| compound | space group | case | method | bulk modulus [GPa] | experimental value |
|---|---|---|---|---|---|
| NdFe4P12 | Im-3 | - | r²SCAN | 165 | - |
| Ti₃Ni₄Al | Im3̄m, No. 229 | - | PBE | 160 | - |
| BaMo3O3N2 | P-4m2 | - | r²SCAN | 229 | - |
| spinel Y₂CdS₄ | Fd3̄m, No. 227 | - | r²SCAN | 68 | - |
| ThAu₂Al₂ | P4/nmm, No. 129 | - | r²SCAN | 126 | - |
| ZrAuGa | P6̄m2, No. 187 | - | PBE | 125 | - |
| Rb3Au3As2 | R-3m | - | r²SCAN+rVV10 | 26 | - |
| RbNa₂AuSi₄ | Pmmn, No. 59 | - | r²SCAN+rVV10 | 31 | - |
| Be₄AlC₂N | P3̄m1, No. 164 | - | r²SCAN | 191 | - |
| YNiSi₂ | Cmcm, No. 63 | - | r²SCAN | 125 | - |
| Li₃Ta₂S₄Cl | R3̄m, No. 166 | - | r²SCAN | 79 | - |
| Gd₂CoGe₂ | C2/m, No. 12 | - | r²SCAN | 86 | - |
| Th2Ru6BC | Fm-3m | no spin | r²SCAN | 226 | - |
| KTa(BO3)2 | R-3c | - | r²SCAN | 59 | - |
| MgPdPtCu | I4/mmm, No. 139 | - | r²SCAN | 151 | - |
| spinel CdIn₂Se₄ | - | - | r²SCAN+rVV10 | 63 | - |
| KNi₂AlO₆ | P6₃/mcm, No. 193 | - | r²SCAN+rVV10 | 76 | - |
| TlSnF₃ | Cmcm, No. 63 | - | r²SCAN+rVV10 | 23 | - |
| CsRbNaSb | F-43m | - | r²SCAN+rVV10 | 17 | - |
| GdScB₄ | P6/mmm, No. 191 | - | r²SCAN | 174 | - |
| Mn2NiSi6 | Cmmm | no spin | r²SCAN | 184 | - |
| orthorhombic perovskite YScO₃ | - | - | r²SCAN | 178 | - |
| CaWO₄ | P2/c, No. 13 | - | r²SCAN | 84 | CaWO4 (scheelite, I41/a): bulk modulus = 76.5 GPa (single crystal, 298 K, adiabatic) |
| VCoP | Pnma | no spin | r²SCAN | 253 | - |
| CrTi₂Te₄ | C2/m, No. 12 | - | r²SCAN | 52 | - |
| Na₂Ba₂W₃O₁₂ | P1, No. 1 | - | r²SCAN | 34 | - |
| Tl₂HgO₂ | C2/m, No. 12 | - | r²SCAN+rVV10 | 22 | - |
| Ba₂(CN₂)Cl₂ | C2/m, No. 12 | - | r²SCAN+rVV10 | 41 | - |
| CeGdNiCu | Amm2, No. 38 | - | r²SCAN | 59 | - |
| CaHfO₂(OH)₂ | Pnc2, No. 30 | non-spin-polarized | r²SCAN+rVV10 | 131 | - |
| BaMo₃Te₃ | P6₃/m, No. 176 | - | r²SCAN+rVV10 | 56 | - |
| IrPt₈ | R3̄, No. 148 | non-spin-polarized | r²SCAN | 285 | - |